DFT results

(101) surface of α-cristobalite SiO$_2$ with Si-CH$_3$ groups at a coverage of 4.9 nm⁻², surface Si atom (bonded to 3 O, and to O of the adsorbate; 2.3 Å below the adsorbate-free surface's top heavy atom) beside reacted O2 (turned into CH3O2 (with CH3 from the slab, on Si)), surface coverage 0.61 nm⁻²
functional: r2SCAN+rVV10
remark: other products may be lower
interatomic distance between bonded Si and O atoms: 1.61 angstrom
surface–adsorbate Si–O bond length: 1.66 angstrom

atomic carbon adsorbed on the Si-terminated (111) surface of CoSi$_2$ with 3.6 preadsorbed CO per nm², 1.12 nm² surface supercell
functional: RPBE//rev-vdW-DF2
remark: the same calculation in rev-vdW-DF2 missed its lab check on clean surfaces; the surface itself rearranges
adsorption energy difference from the bare surface (positive if weaker): 0.66 eV

non-crystalline In–Ga–Zn oxide with [In]:[Ga]:[Zn] = 1:1:4, Ga atom (bonded to 4 O at 1.81 to 1.84 Å), sample 4, generated by quenching, no defect introduced
functional: r2SCAN
remark: such values missed their lab check; a learned potential made the glass
C_Q(⁷¹Ga): -11.1 MHz
asymmetry parameter η of the electric field gradient tensor: 0.61

adsorbed MoO$_2$Cl$_2$ on tetragonal MoSi$_2$(112) (Si termination, 8.1 Cl/nm² preadsorbed), 1.24 nm² surface supercell
functional: optB88-vdW//rev-vdW-DF2
remark: the same calculation in rev-vdW-DF2 missed its lab check on clean surfaces; the surface itself rearranges; the layer rearranges into a higher form than its reference, and a lower one may exist; it may split as it lands; an adsorbed state may be short-lived; the layer has a lower arrangement that the search missed; may include a further rebuilding of the surface
adsorption energy difference from the bare surface (positive if weaker): 1.90 eV

gas-phase dissociative electron attachment e⁻ + ZnPh2 → ZnPh⁻ + Ph
functional: r2SCAN-D4//ωB97X-D3(BJ)
remark: not checked against measurements
E$_{th}$ (thermochemical, 0 K): 2.24 eV

F-terminated α-Al$_2$O$_3$(0001) (15.3 F/nm²), reaction Al(HCOO)2* + F* → Al vacancy + AlF(HCOO)2(g) at a top Al atom (originally bonded to 3 O and 3 F), surface unit cell of 1.37 nm²
functional: ωB97M-V//r2SCAN+rVV10
remark: not checked against measurements
desorption energy (E$_{des}$) of the etch product: 3.32 eV

the gas-phase dissociative ionization e⁻ + SnCl(NH2) → Sn(NH2) + Cl⁺ + 2 e⁻
functional: r2SCAN-D4//ωB97X-D3(BJ)
remark: not checked against measurements
E$_{th}$ (thermochemical, 0 K): 17.16 eV

Si–H oxidation in Si(GeH$_3$)(OH)$_2$–H (SiGe model cluster) by HO$_2$⁻(aq), reactants plus 3 explicit H2O, etchant conc. 1 M, multistep oxidative route
functional: LC-ωPBE-D3(BJ)/SMD//B3LYP-D4
remark: this method missed its lab check; the change with temperature is unreliable
decadic logarithm of the Eyring–Polanyi rate per bond in s⁻¹ at 80 °C with etchant at 1 mol dm⁻³: 0.3

wurtzite AlN containing 25 at.% scandium relative to total cations, (0001) film, +2% epitaxial strain, one Al$_{36}$Sc$_{12}$N$_{48}$ SQS supercell, single-domain state
functional: PBEsol
remark: not checked against measurements
e33: 3.10 C m⁻²
e31: -0.71 C m⁻²
e15: -0.15 C m⁻²
effective thin-film piezoelectric coefficient e$_{31}$,f: -2.97 C m⁻²

4H-carborundum, Cl$_{\mathrm{C}}$ defect, 4H polytype, C(h) site, q = +3, no phonon-carrier scattering, directionally averaged
functional: HSE06 (partly with r2SCAN force constants) + T-matrix and Boltzmann transport
remark: the same calculation in r2SCAN missed its lab check on dopants that give free carriers; the defect's scattering is probably a little low; from a small supercell, whose images affect the defect strongly
κ$_L$ at 300 K with 1 × 10¹⁷ defects/cm³: 470 W m-1 K-1
lattice thermal conductivity at 300 K for a defect concentration of 1 × 10¹⁸ cm⁻³: 461 W m-1 K-1
phononic thermal conductivity at 300 K with 1 × 10¹⁹ defects per cubic centimetre: 398 W m-1 K-1
κ$_{latt}$(300 K) at a defect concentration of 1×10²⁰ cm⁻³: 239 W m-1 K-1
phonon heat conductivity for 1 × 10²¹ defects per cubic centimeter at 300 K: 108 W m-1 K-1

Au monovacancy on the mixed Al–Au termination of P21/m AuAl(10-1), ideal bulk cut, most stable termination, unit cell with β = 92°
functional: r2SCAN + transition-state theory with r2SCAN vibrations
remark: this method missed its lab check on pure metals' adatoms; a lower path may exist; this ideal face wouldn't be stable in equilibrium
base-10 logarithm of the defect diffusion coefficient (cm²/s) parallel to [010] at 300 °C: -6.7
lg(δD) for surface mass transport parallel to [010], δD in cm³/s, T = 100 °C, stoichiometric crystal: -24.8
lg(δD) for surface mass transport parallel to [010], δD in cm³/s, T = 300 °C, stoichiometric crystal: -19.8
lg(δD) for surface mass transport parallel to [010], δD in cm³/s, T = 400 °C, stoichiometric crystal: -18.5

scandium trialuminide (Al$_3$Sc) (space group Pm-3m), V_Al–N complex, N coordination: 3 Al + 2 Sc
functional: RPBE on rescaled r2SCAN geometries
remark: not checked against measurements
E$_b$ of interstitial N to the vacancy (no ZPE, E$_b$ > 0 for attraction): 0.66 eV
zero-point-corrected vacancy binding energy E$_{bind}$ of interstitial N (ZPE from r2SCAN, positive when binding is favorable): 0.65 eV

Si2=N• dangling bond near the Si$_3$N$_4$/polar GaN interfaces, 4.8 Å into the amorphous Si3N4 from interface 2, the N face, (000-1), of GaN against Si3N4, total charge 0, reaction: N• + H2 → N-H + H
functional: HSE06 + transition-state theory with a kT/h prefactor
remark: one path at one site in one model; not checked against measurements
log10 of the ZPE-corrected reverse rate constant in s⁻¹ at 125 °C: 6.1
log10 of the ZPE-corrected reverse rate constant in s⁻¹ at 400 °C: 9.1

W adatom on free-standing N-doped monovacancy graphene, with the 3 atoms around the C vacancy replaced by N
functional: r2SCAN+rVV10
remark: this method missed its lab check; a lower state that displaces an atom of the sheet isn't counted
−ΔE$_{ads}$ at the most stable site, relative to the free atom: 5.88 eV
relative energy of the deepest site (zero: W atom in its bulk): 2.47 eV
energy at the most stable site relative to an adatom on the pristine sheet: -5.29 eV

N/Ru(10-15) adlayer system with atomic N, 1.35 nm² surface supercell
functional: r2SCAN+rVV10//rev-vdW-DF2
remark: the surface itself rearranges; lies above a mixture of thinner and denser layers in rev-vdW-DF2
mean energy of formation per adsorbate from N$_2$(g) at 17.7 per nm²: 0.10 eV

(3NH$_2$ + NH$_3$)/AlN(0001) with one adsorbate on each top-layer Al, surface N atom (bonded to H, N and Al; accepting 2 H bonds from N, donating an H bond to N; level with the adsorbate-free surface's top heavy atom) beside reacted XeF2 (split into Xe (with no bond to the surface), F (with no bond to the surface) and F (on Al)), surface coverage 1.00 nm⁻²
functional: HSE06 ΔSCF on r2SCAN+rVV10 geometries
remark: its lab check passed, but had no case like this; the slab has an unscreened polarization field; the slab's own field lowers the top's lines by roughly 0.55 eV against the substrate's; other products may be lower
nitrogen 1s ionisation energy referred to the adsorbate-free surface's vacuum level after calibration against a single measured line: 402.10 eV
XPS chemical shift of N 1s from the substrate component: 1.34 eV